Crystal	Space group	Case	Theory	Remark	Result
MoWS3Se	P3m1	-	PBE+D3(BJ)	-	ΔH_f -0.9 eV per atom
TaMo2N3	P-3m1	-	PBE+SOC	-	theoretical E_g 0.0 eV
YScGa4N6	Cm	+0.8% biaxial strain in the (100) plane	B3LYP	-	theoretical minimum direct band gap 4.353 eV
Cr2CN	P4/mmm	-	r²SCAN+rVV10	-	magnetization M 0.0 μB/atom
LiHg3O2	R-3m	-	SevenNet-l3i5 (machine-learned potential)	-	atomic volume 20 Å3/atom
BaEu3I8	I4/mmm	-	PBE+U	-	unit-cell parameter a 8.110 Å; unit-cell parameter c 16.21 Å
CaCd2ZnO4	P3m1	-	PBE	-	directional harmonic mean hole mass ⟨1/m_h*⟩⁻¹ 1.023 m_0
Mg2TiGeO6	R3	-2% biaxial strain parallel to (0001)	LDA	-	atomic volume 9 Å3/atom
Ga3Al2As4Sb	R3m	-	PBEsol	-	atomic volume 24 Å3/atom
CuCd4As3	P-6m2	-	PET-OMat-S (machine-learned potential)	-	atomic volume 23 Å3/atom
GaSb2P2As	P3m1	-	PBEsol	-	density of states within about 0.2 eV of the Fermi energy 0.266 states/eV per atom
HfZr2N3	I4/mmm	+2% biaxial strain parallel to (100)	rSCAN	doubtful: the k-mesh, or the interpolation on it, may be too coarse	density of states within about 0.2 eV of the Fermi energy 0.297 states/eV per atom
Ba2Pd4PAs3	P4mm	+2% (110) biaxial strain, out-of-plane dimension fixed	PET-OMat-S (machine-learned potential)	-	E(ε) − E(0) 6.726 meV/atom; average in-plane stress (σ_xx + σ_yy)/2 (tensile > 0) 2.249 GPa
ThNi2	Fd-3m	-	r²SCAN	-	polycrystalline Poisson's ratio ν (Hill average) 0.357; v_L (polycrystal) 4.057 km s⁻¹; shear sound speed (polycrystalline) 1.911 km s⁻¹; Debye temperature from elastic constants 253.8 K
ZrTaCN	P4/mmm	uniaxially strained by +1.6% along [001]	TPSS	-	density of states within about 0.2 eV of the Fermi energy 0.340 states/eV per atom; average Fermi velocity 8.432 10⁵ m/s
ZrNb2MoN4	P-3m1	-1% biaxial strain parallel to (11-20)	PBEsol	-	perpendicular strain ε_⊥ along the (11-20) normal 0.903 %
PdNi	P-6m2	-	AM05	-	magnetization M 0.5 μB/atom
CaZrRh2In10	Pmmm	-	PBE	-	longest Rh–neighbour distance in the first coordination sphere 2.788 Å
BaSr2Ti3O9	P-3m1	-	PBEsol	-	effective mass of electrons 0.55 m_0
Sn4Se5S3	Cm	+1% biaxial strain in the (010) plane	PBEsol	-	atomic volume 26 Å3/atom
MnCoPdNi	Pmm2	-1% biaxial strain parallel to (010)	PBE	-	density of states within about 0.2 eV of the Fermi energy 0.712 states/eV per atom; average Fermi velocity 3.155 10⁵ m/s; spin polarization near the Fermi level -55.53 %; max. atomic spin moment m_s 3.587 Bohr magnetons; E(ε) − E(0) 0.895 meV/atom; average in-plane stress (σ_xx + σ_yy)/2 (tensile > 0) -1.794 GPa
ZrSi3O8	Cmmm	-	HSE03	-	theoretical E_g 4.5 eV
Sn3GeSi2N8	Pm	-2.4% biaxial strain parallel to (001)	PBEsol	-	atomic volume 13 Å3/atom
AlBN2	R3m	-1% biaxial strain parallel to (0001)	PET-OMat-S (machine-learned potential)	-	atomic volume 8 Å3/atom